Formula; Space group; System; Theory; Mean separation of the defect's phosphorus atom from 3 neighbouring tungsten atoms [Å]; Mean separation of the defect's chlorine atom from 3 neighbouring tungsten atoms [Å]
2H-WSe2; P63/mmc, no. 194; complex formed by Se-site P and Se-site Cl, 2H polytype, at the measured lattice, charge 0, C3v symmetry; RPBE; 2.446; 2.476